DFT results

1. sulvanite Cu3VS4 (space group No. 215): r2SCAN meta-GGA formation energy from the elements -0.72 eV/atom
2. monoclinic K2Cu2ThS4 (space group No. 12): HSE06 hybrid DFT formation energy from the elements -1.40 eV/atom
3. hexagonal strontium hexagallate (space group No. 186): r2SCAN meta-GGA formation energy from the elements -2.17 eV/atom
4. trigonal Ti4Nb2N7 (space group No. 164): r2SCAN meta-GGA formation energy from the elements -1.49 eV/atom
5. rhombohedral La4IrP2F2 (space group No. 166): r2SCAN meta-GGA formation energy from the elements -2.29 eV/atom
6. rhombohedral BaNi7Al8 (space group No. 160), no spin: r2SCAN meta-GGA formation energy from the elements -0.57 eV/atom
7. trigonal Ti2Hg4N (space group No. 164): r2SCAN meta-GGA formation energy from the elements -0.60 eV/atom
8. hexagonal CsTi9AlSn2Bi4 (space group No. 187): r2SCAN+rVV10 formation energy from the elements -0.34 eV/atom
9. Li2CuAl (space group F-43m): r2SCAN meta-GGA formation energy from the elements -0.17 eV/atom
10. tetragonal BiAsO3 (space group No. 109): r2SCAN meta-GGA formation energy from the elements -1.28 eV/atom
11. monoclinic LiZn7Mo8O32 (space group No. 5): r2SCAN meta-GGA formation energy from the elements -1.97 eV/atom
12. hexagonal yttrium orthoscandate (space group No. 185): r2SCAN meta-GGA formation energy from the elements -3.84 eV/atom